DFT results

methylated a-SiO2 (SiOCH model) with 2.8 Si-CH3 and 1.4 OH per nm², reaction O-H* + Si(NCO)4 → O-Si(NCO)3* + HNCO, 1.45 nm² slab cell, gas phase at 10 Pa by transition-state theory on ωB97M-V//r²SCAN+rVV10 (remark: r2SCAN+rVV10 missed its lab check on sticking probabilities; one patch of a glass that a learned potential made; the slab may have a lower form) → log10 of the net rate per site in s⁻¹ at 150 °C, ignoring competing reactions -9.6, log10 of the net rate per site in s⁻¹ at 250 °C, ignoring competing reactions -8.3, log10 of the net rate per site in s⁻¹ at 350 °C, ignoring competing reactions -7.4, log10 of the net rate per site in s⁻¹ at 450 °C, ignoring competing reactions -6.8
clean (110) facet of W, reaction C6H18NSi2* → CH2* + C5H16NSi2* at a full inhibitor layer of hexamethyldisilazane (bound by SiMe3(NHSiMe3) → Si2C6H18N* + ½ H2; 2.0 per nm²), 1.48 nm² surface unit cell by RPBE//r²SCAN+rVV10 (remark: r2SCAN+rVV10 missed its lab check on layers' densities and losses; some of the layer's molecules broke further as it was packed) → activation energy Ea 0.40 eV
a-HfO2 slab with 6.7 surface OH per nm², reaction O-H* + HfI4 → O-HfI3* + HI at a full inhibitor layer of bis(dimethylamino)dimethylsilane (bound by SiMe2(NMe2)2 + H* → SiC4H12N* + C2H7N; 1.7 per nm²), less one molecule per cell,, 1.19 nm² slab cell, gas phase at 10 Pa by transition-state theory on rev-vdW-DF2//r²SCAN+rVV10 (remark: not checked against measurements; from a constrained structure, not a true saddle; one patch of a glass that a learned potential made; other bonds change too; the top may be a constrained point on the way into the layer; with estimated vibrations) → log10 of the reverse rate constant in s⁻¹ at 250 °C 3.1
clean (0001) facet of Ru, reaction HfCp(NMe2)3 → Hf(C5H5)(NMe2)2* + NMe2* (HfCp(NMe2)3 = (cyclopentadienyl)tris(dimethylamido)hafnium) at a full inhibitor layer of benzenethiol (bound by PhSH → C6H5S* + ½ H2; 1.9 per nm²), 1.57 nm² slab cell, gas phase at 10 Pa by transition-state theory on rev-vdW-DF2//r²SCAN+rVV10 (remark: not checked against measurements; the inhibitors move aside, over an unknown barrier; the product can fall back, so it assumes a further step that takes 1 s; with estimated vibrations) → log10 of the net rate per site in s⁻¹ at 150 °C, ignoring competing reactions -23.4, log10 of the net rate per site in s⁻¹ at 250 °C, ignoring competing reactions -22.4, log10 of the net rate per site in s⁻¹ at 350 °C, ignoring competing reactions -22.1
pristine (100) surface of TiN, reaction C12H28NSi* → CH3* + C11H25NSi* at a full inhibitor layer of (dimethylamino)dimethyl(octyl)silane (bound by SiMe2(nOct)(NMe2) → SiC12H28N* + ½ H2; 1.1 per nm²), 1.78 nm² surface unit cell by r²SCAN+rVV10 (remark: the saddle may be that of another motion) → Bader net atomic charge of the reacting Si at the saddle point 1.96 e, Bader net atomic charge of the reacting C at the saddle point -0.39 e, Bader net atomic charge of the reacting N at the saddle point -1.45 e